* orthorhombic ZrSnO4 (space group Cmmm): DD-RSH-CAM calculated VBM–CBM gap 5.03 eV
* tetragonal Cs2SeI4 (space group I4/mmm): HSE06 calculated VBM–CBM gap 2.58 eV
* rock-salt InN (space group Fm-3m): HSE06 calculated VBM–CBM gap 0.94 eV [experiment: InN (P63mc): band gap = 0.7 eV (300 K, direct)]
* InGa3Te3S (space group P3m1): PBEsol+D3 calculated VBM–CBM gap 0.42 eV
* IrRh2Al4 (space group Cmmm): mBEEF calculated VBM–CBM gap 0.00 eV
* monoclinic WPtS2Se2 (space group C2/m): HSEsol calculated VBM–CBM gap 0.00 eV
* monoclinic LuBiO4 (space group P2/c): LDA calculated VBM–CBM gap 0.45 eV
* orthorhombic LuScSe2BrCl (space group Pmm2), with the lattice vectors of LuScS2BrCl: r²SCAN+D3(BJ) calculated VBM–CBM gap 1.79 eV
* Mg2PbHgTe4 (space group P3m1): M11 calculated VBM–CBM gap 5.26 eV
* alpha-aluminium, [001]–[110] shear strain: +2.25%: LDA calculated VBM–CBM gap 0.00 eV [experiment: unstrained Al (Fm-3m): band gap = 0 eV (a metal, no gap)]
* Cu2GaAlSe4 (space group I-4), +3.6% shear strain between [110] and [001]: HSE06 calculated VBM–CBM gap 1.74 eV [experiment: unstrained CuAl0.5Ga0.5Se2 (alloy): band gap = 2.21 eV (single crystal, 10 K, from A exciton series, wavelength-modulated reflectivity)]
* tetragonal magnesium dicarbide (space group P42/mnm): PBEsol calculated VBM–CBM gap 2.32 eV
* MgLa2TiO6 (space group C2/m), +2.4% uniaxial strain along [001]: HSE06 calculated VBM–CBM gap 4.84 eV
* Y4RuAg3 (space group P4/mmm): WC calculated VBM–CBM gap 0.00 eV
* tetragonal TaTi4Al5 (space group P4/mmm): PBEsol calculated VBM–CBM gap 0.00 eV
* AgNCO (space group P21/m), +2% biaxial strain in the (001) plane, other dimensions held: TASK calculated VBM–CBM gap 4.27 eV
* Sr2OsO6 (space group P-3): EV93 calculated VBM–CBM gap 1.17 eV
* trigonal MgZn5S3Se3 (space group P3m1): CAM-B3LYP calculated VBM–CBM gap 5.45 eV
* rhombohedral BaMgS2O8 (space group R-3): HSE06 calculated VBM–CBM gap 8.16 eV
* rhombohedral InBiO3 (space group R-3): SCAN0 calculated VBM–CBM gap 3.79 eV
* trigonal hafnium molybdate (space group P-3m1), (0001) plane strained biaxially by -3.6%, remaining dimensions unchanged: DD-RSH-CAM calculated VBM–CBM gap 6.40 eV
* tetragonal RbK3In4Pb2Sn2 (space group I4mm): HSE06 calculated VBM–CBM gap 0.00 eV
* RbK5P2 (space group P3m1), +1.5% biaxial strain in the (0001) plane: r2SCAN calculated VBM–CBM gap 0.51 eV
* monoclinic Li2CdSnSe2Te2 (space group C2), with the lattice vectors of Li2CdGeSe2Te2: HSE06 calculated VBM–CBM gap 1.98 eV
* monoclinic KAuCdS2 (space group P2/c): DSH+SOC calculated VBM–CBM gap 3.70 eV
* tetragonal ordered Ge0.5Si0.5C (space group P-4m2), (001) plane strained biaxially by +2.4%, remaining dimensions unchanged: GFN1-xTB (tight binding) calculated VBM–CBM gap 2.29 eV
* monoclinic HgGa2S2Se2 (space group C2), P = 3 GPa: GW (G0W0@r²SCAN) calculated VBM–CBM gap 2.49 eV
* tetragonal LiNa2BN2 (space group I4/mmm): TASK calculated VBM–CBM gap 3.34 eV
* tetragonal Cu4Sn (space group I4/m), (001) plane strained biaxially by +1.6%, remaining dimensions unchanged: HSE06 calculated VBM–CBM gap 0.00 eV
* monoclinic NaLiZrSe3 (space group C2/m), (001) plane strained biaxially by +0.8%: HSE06 calculated VBM–CBM gap 1.95 eV
* rhombohedral GeSbSe3 (space group R-3), uniaxial ε_[1-100] = +1%, ε_⊥ = 0: HSE06+D3(BJ) calculated VBM–CBM gap 0.37 eV
* monoclinic Mg3Zn2S3Se2 (space group Cm): PBE0 calculated VBM–CBM gap 4.04 eV